[r2SCAN meta-GGA] In5N3As2 [C2]: N-site bond length averaged over the 4 nearest neighbours = 2.204 angstrom
[r2SCAN meta-GGA] monoclinic InGaAl2N4 [Cm]: N-site bond length averaged over the 4 nearest neighbours = 1.977 angstrom
[r2SCAN meta-GGA] monoclinic In3GaNSb3 [Pm]: N-site bond length averaged over the 4 nearest neighbours = 2.257 angstrom